Calculated properties

When Al/Ir-terminated IrAl(110) with adsorbed C₂H₂ is calculated with rev-vdW-DF2 (remark: this method missed its lab check on binding energies), the Gibbs adsorption energy within the harmonic approximation at 200 °C and 10 Pa is -1.47 eV, the Gibbs adsorption energy within the harmonic approximation at 300 °C and 10 Pa is -1.21 eV and the Gibbs adsorption energy within the harmonic approximation at 400 °C and 10 Pa is -0.95 eV. When Al(N(CH₃)₂)2I* on Al-terminated Al₃Ta(110) is calculated with optB88-vdW//rev-vdW-DF2 (remark: the same calculation in rev-vdW-DF2 missed its lab check on binding energies), the Gibbs adsorption energy within the harmonic approximation at 200 °C and 10 Pa is -1.60 eV, the Gibbs adsorption energy within the harmonic approximation at 300 °C and 10 Pa is -1.28 eV and the Gibbs adsorption energy within the harmonic approximation at 400 °C and 10 Pa is -0.95 eV. When Co/Si-terminated CoSi(100) with adsorbed PF₃ is calculated with rev-vdW-DF2 (remark: this method missed its lab check on binding energies), the Gibbs adsorption energy within the harmonic approximation at 200 °C and 10 Pa is -0.57 eV, the Gibbs adsorption energy within the harmonic approximation at 300 °C and 10 Pa is -0.32 eV and the Gibbs adsorption energy within the harmonic approximation at 400 °C and 10 Pa is -0.08 eV. We ran RPBE//rev-vdW-DF2 on AlHI2 adsorbed on Al-terminated γ-TiAl(110) (remark: the same calculation in rev-vdW-DF2 missed its lab check on binding energies) and found that its Gibbs adsorption energy within the harmonic approximation at 200 °C and 10 Pa is -0.17 eV, its Gibbs adsorption energy within the harmonic approximation at 300 °C and 10 Pa is 0.11 eV and its Gibbs adsorption energy within the harmonic approximation at 400 °C and 10 Pa is 0.38 eV. When N(CH₃)₃ on Cu(111) is calculated with r2SCAN+rVV10//rev-vdW-DF2 (remark: the same calculation in rev-vdW-DF2 missed its lab check on binding energies), the Gibbs adsorption energy within the harmonic approximation at 200 °C and 10 Pa is 0.20 eV, the Gibbs adsorption energy within the harmonic approximation at 300 °C and 10 Pa is 0.44 eV and the Gibbs adsorption energy within the harmonic approximation at 400 °C and 10 Pa is 0.69 eV. When HCN adsorbed on Ru(10-15) is calculated with optB88-vdW//rev-vdW-DF2 (remark: the same calculation in rev-vdW-DF2 missed its lab check on binding energies), the Gibbs adsorption energy within the harmonic approximation at 200 °C and 10 Pa is -1.25 eV, the Gibbs adsorption energy within the harmonic approximation at 300 °C and 10 Pa is -0.99 eV and the Gibbs adsorption energy within the harmonic approximation at 400 °C and 10 Pa is -0.73 eV. When atomic F adsorbed on Ni-terminated δ-Ni2Si(100) (axes b < a < c) is calculated with rev-vdW-DF2 (remark: this method missed its lab check on binding energies), the Gibbs adsorption energy within the harmonic approximation at 200 °C and 10 Pa is -3.72 eV, the Gibbs adsorption energy within the harmonic approximation at 300 °C and 10 Pa is -3.51 eV and the Gibbs adsorption energy within the harmonic approximation at 400 °C and 10 Pa is -3.31 eV. We ran r2SCAN+rVV10//rev-vdW-DF2 on HCHO adsorbed on Co/Si-terminated CoSi2(110) (remark: the same calculation in rev-vdW-DF2 missed its lab check on binding energies) and found that its Gibbs adsorption energy within the harmonic approximation at 200 °C and 10 Pa is -0.87 eV, its Gibbs adsorption energy within the harmonic approximation at 300 °C and 10 Pa is -0.61 eV and its Gibbs adsorption energy within the harmonic approximation at 400 °C and 10 Pa is -0.35 eV. When NiCp2 adsorbed on Ni/Si-terminated NiSi(010) (axes b < a < c) is calculated with optB88-vdW//rev-vdW-DF2 (remark: the same calculation in rev-vdW-DF2 missed its lab check on binding energies), the Gibbs adsorption energy within the harmonic approximation at 200 °C and 10 Pa is -0.59 eV, the Gibbs adsorption energy within the harmonic approximation at 300 °C and 10 Pa is -0.29 eV and the Gibbs adsorption energy within the harmonic approximation at 400 °C and 10 Pa is 0.01 eV. When CH₃CHNH on Rh(111) is calculated with rev-vdW-DF2 (remark: this method missed its lab check on binding energies), the Gibbs adsorption energy within the harmonic approximation at 200 °C and 10 Pa is -0.27 eV, the Gibbs adsorption energy within the harmonic approximation at 300 °C and 10 Pa is 0.01 eV and the Gibbs adsorption energy within the harmonic approximation at 400 °C and 10 Pa is 0.28 eV. When BH3 adsorbed on Co(0001) is calculated with rev-vdW-DF2 (remark: this method missed its lab check on binding energies), the Gibbs adsorption energy within the harmonic approximation at 200 °C and 10 Pa is -1.15 eV, the Gibbs adsorption energy within the harmonic approximation at 300 °C and 10 Pa is -0.91 eV and the Gibbs adsorption energy within the harmonic approximation at 400 °C and 10 Pa is -0.66 eV. When MoOBr3 adsorbed on Si-terminated hexagonal MoSi2(10-11) is calculated with rev-vdW-DF2 (remark: this method missed its lab check on binding energies; the surface itself rearranges; some starts fell apart, so it may be short-lived), the Gibbs adsorption energy within the harmonic approximation at 200 °C and 10 Pa is -1.88 eV, the Gibbs adsorption energy within the harmonic approximation at 300 °C and 10 Pa is -1.56 eV and the Gibbs adsorption energy within the harmonic approximation at 400 °C and 10 Pa is -1.25 eV.